According to HSE06, P42/nmc Hf₀.₅Zr₀.₅O₂ containing 3.12 cation% Ga, 3.12 cation% Sc and compensating vacancies on 1.56% of O sites (0 GPa, Hf₁₅Zr₁₅GaScO₆₃ quasirandom supercell, single configuration) (remark: not checked against measurements; the tetragonal cell is distorted, and is tetragonal only on average) has a theoretical band-gap energy (counting any defect levels) of 5.75 eV.
According to HSE06, P42/nmc Hf₀.₅Zr₀.₅O₂ containing 3.12 cation% Al, 3.12 cation% Gd and compensating vacancies on 1.56% of O sites (0 GPa, Hf₁₅Zr₁₅AlGdO₆₃ quasirandom supercell, single configuration) (remark: not checked against measurements; the tetragonal cell is distorted, and is tetragonal only on average; 4f levels left out) has a theoretical band-gap energy (counting any defect levels) of 5.81 eV.
At the r²SCAN level, the antipolar Pbca phase of Hf₀.₇₅Zr₀.₂₅O₂ with Gd substituted on 6.25% of the cation sites and 1.56% of the O sites vacant for charge compensation (0 GPa, Hf₂₃Zr₇Gd₂O₆₃ quasirandom supercell, single configuration) (remark: not checked against measurements; 4f levels left out) shows a theoretical band-gap energy (counting any defect levels) of 4.38 eV.
At the HSE06 on r²SCAN+rVV10 geometries level, La:Hf₀.₅Zr₀.₅O₂, tetragonal P42/nmc, 6.25% cation-site substitution with 1.56% compensating and 1.56% additional uncompensated O-site vacancies (0 GPa, Hf₁₅Zr₁₅La₂O₆₂ quasirandom supercell, single configuration) (remark: not checked against measurements; the tetragonal cell is distorted, and is tetragonal only on average) shows a theoretical band-gap energy (counting any defect levels) of 2.06 eV.